Computed values

With PET-OMAD-S+D3(BJ) (machine-learned potential), we obtain for InGa3Te2S2 (Pm) a volume of 25.1 Å³/atom.

With PET-MAD-S 1.6+D3(BJ) (machine-learned potential), we obtain for B3N2As (I-4m2) a volume of 8.0 Å³/atom.